{"compound": "MgNiFe4O8", "space_group": "R3m, No. 160", "method": "GGA-PBEsol", "remark": "not the ground state; doubtful: the cell isn't fully relaxed", "volume [Å³ per atom]": 9.5}
{"compound": "Ca3TiCAs2", "space_group": "P-6m2", "system": "at 2 GPa", "method": "SevenNet-l3i5 (machine-learned potential)", "remark": "not the ground state", "volume [Å³ per atom]": 22.2}
{"compound": "CoCuAl6", "space_group": "P-6m2", "system": "at 2.5 GPa", "method": "GGA-PBEsol", "volume [Å³ per atom]": 14.1}
{"compound": "ordered Cd0.4Zn0.6Se0.2Te0.8", "space_group": "R3m, No. 160", "system": "at 1.5 GPa", "method": "rev-vdW-DF2", "remark": "doubtful: the cell isn't fully relaxed", "volume [Å³ per atom]": 29.9}